thermal ALD, film: Ni₂Al₃, starting surface: Ni₂Al₃(101̄1), Al-terminated, pulse sequence: Ni(CO)₄, Al(CH₃)₂Cl, H₂, doses: 10 Pa for 2 s then 100 Pa for 10 s then 100 Pa for 10 s, with 5 s purges; a mean-field microkinetic model on optB88-vdW//rev-vdW-DF2 (worse than guessing on published processes) (remark: this model missed its lab check; growth from the precursor alone may be false; the model has no sink for the precursor's carbon, so any that stays limits growth; no growth of Ni2Al3, with solid C favoured; that may be false, as this functional puts deposition too far uphill; the precursor alone deposits more if its residues can form a compound; a gap in growth may be false, as a full layer can jam in the model); net Al GPC at 300 °C: 0.00 atoms/nm²; net Ni GPC at 300 °C: 0.00 atoms/nm²